Simulation summary

Calculations on monoclinic TiAlScO5 (P21/c) with r2SCAN yield a net magnetic moment μ of 0.00 μ_B/atom.

Calculations on orthorhombic Zn3Ti2Si (Pmma) with r2SCAN (remark: the magnetic order is undecided) yield a net magnetic moment μ of 0.00 μ_B/atom.

With r²SCAN+rVV10, we obtain for Cu3Ga2P4 (Cmcm) a net magnetic moment μ of 0.00 μ_B/atom.

Calculations on cubic V2CuSe4 (Fd-3m) with r2SCAN yield a net magnetic moment μ of 0.45 μ_B/atom.

Calculations on rhombohedral RuAg3S8 (R-3) with optB86b-vdW yield a net magnetic moment μ of 0.00 μ_B/atom.

With r²SCAN+U, we obtain for Na2WTcO6 (P21/c) a net magnetic moment μ of 0.00 μ_B/atom.

With r²SCAN+U, we obtain for NiCr2GeO6 (R3) a net magnetic moment μ of 0.20 μ_B/atom.

With r²SCAN+U, we obtain for orthorhombic NiGeO3 (Pna21) a net magnetic moment μ of 0.00 μ_B/atom.

Calculations on monoclinic NbSr (P21/c) with r2SCAN (remark: the magnetic order is undecided) yield a net magnetic moment μ of 0.01 μ_B/atom.

Calculations on AuCrF3 (P4/mmm) with r²SCAN+U yield a net magnetic moment μ of 0.00 μ_B/atom.

Calculations on monoclinic CrMnBaO6 (P21/c) with r²SCAN+U yield a net magnetic moment μ of 0.00 μ_B/atom.

Calculations on hexagonal Ca3La3B5O15 (P63mc) with r²SCAN0 yield a net magnetic moment μ of 0.00 μ_B/atom.

With r2SCAN, we obtain for monoclinic K4BN2Cl (Pm) a net magnetic moment μ of 0.00 μ_B/atom.

Calculations on rhombohedral Ir9Ru4Mn3 (R-3m) with r2SCAN yield a net magnetic moment μ of 0.00 μ_B/atom.

Calculations on tetragonal RhHfO5B (P-421m) with r2SCAN yield a net magnetic moment μ of 0.00 μ_B/atom.

Calculations on Ni3AlO6 (R3) with r2SCAN (remark: the magnetic order is undecided) yield a net magnetic moment μ of 0.30 μ_B/atom.

Calculations on monoclinic Ir2O3F (P2/m) with r2SCAN yield a net magnetic moment μ of 0.00 μ_B/atom.

Calculations on tetragonal AlCo4Fe2Ge (P4/mmm) with r2SCAN yield a net magnetic moment μ of 1.38 μ_B/atom.

Calculations on Al2N (Pm) with r2SCAN yield a net magnetic moment μ of 0.00 μ_B/atom.

With r2SCAN, we obtain for hexagonal Mo9Nb4N14 (P63/m) a net magnetic moment μ of 0.00 μ_B/atom.

With r2SCAN, we obtain for monoclinic AlGeBi (Cc) a net magnetic moment μ of 0.00 μ_B/atom.

Calculations on monoclinic NiHfAs2 (C2/m) with r²SCAN+rVV10 yield a net magnetic moment μ of 0.00 μ_B/atom.

With r2SCAN, we obtain for ZrAuIn (F-43m) a net magnetic moment μ of 0.00 μ_B/atom.

Calculations on monoclinic Ni3BiO6 (Pc) with r²SCAN+U+rVV10 (remark: the magnetic order is undecided) yield a net magnetic moment μ of 0.10 μ_B/atom.

With r²SCAN+rVV10, we obtain for orthorhombic SnZnN2 (Pna21) a net magnetic moment μ of 0.00 μ_B/atom.

Calculations on InTaN (P3m1) with r2SCAN yield a net magnetic moment μ of 0.00 μ_B/atom.

With r2SCAN, we obtain for tetragonal Nb12CrO10 (P4/mmm) a net magnetic moment μ of 0.00 μ_B/atom.

Calculations on tetragonal SnGaV2 (P4/mmm) with r2SCAN yield a net magnetic moment μ of 0.00 μ_B/atom.

With r2SCAN, we obtain for triclinic TaMgLaCaO6 (P-1) a net magnetic moment μ of 0.00 μ_B/atom.

With r2SCAN, we obtain for LiBa2LaBe2(CO3)6 (C2) a net magnetic moment μ of 0.00 μ_B/atom.

With r²SCAN+U, we obtain for Fe2V2O7 (C2/c) a net magnetic moment μ of 0.00 μ_B/atom.

With PBEsol, we obtain for Y7Zn2H10 (I4/mmm) a net magnetic moment μ of 0.00 μ_B/atom.